Calculated properties

According to DFT (PBEsol), a 2D form of SnSeS (biaxial in-plane strain ε = +3%) has a calculated band gap Eg of 1.0 eV. At the DFT (PBE) level, TiMo₃C₄ in C2/m (biaxially strained by +1% in the (001) plane, cell otherwise fixed) shows a calculated band gap Eg of 0.0 eV. According to DFT (PBE), a 2D form of ordered W₀.₅Mo₀.₅S₂ (uniaxial strain of +6% in the sheet plane, transverse to the shortest primitive vector) has a calculated band gap Eg of 1.4 eV. According to HSEsol, silver tantalate (AgTaO₃) in R3̄c has a calculated band gap Eg of 3.3 eV. At the GW (G0W0@PBE) level, GeSiO4 in Cmmm (-2% uniaxial strain along [001]) shows a calculated band gap Eg of 5.6 eV. At the DFT-LDA level, Ni4B3 in C2/c (-1% biaxial strain in the (001) plane) shows a calculated band gap Eg of 0.0 eV. According to DFT (r2SCAN), BaSrHfZrO6 in P42/m has a calculated band gap Eg of 4.2 eV. According to DFT (PBE), NaZnP in P4/nmm (-1.5% strain applied along the [001] axis) has a calculated band gap Eg of 0.9 eV. According to WC, CoPtPdNi in Cmmm (+1.5% uniaxial strain along [001]) has a calculated band gap Eg of 0.0 eV. At the optB86b-vdW level, Rh₂Sb in Fm3̄m shows a calculated band gap Eg of 0.0 eV. According to DFT-LDA, yttrium hexaboride (YB₆) in Pm3̄m has a calculated band gap Eg of 0.0 eV. According to WC, wurtzite zinc monosulfide in P6₃mc ((0001)-plane biaxial strain: -2%) has a calculated band gap Eg of 1.9 eV. Measurements on unstrained ZnS (2H, P63mc) find a band gap of 3.91 eV (2 K, gap at Gamma).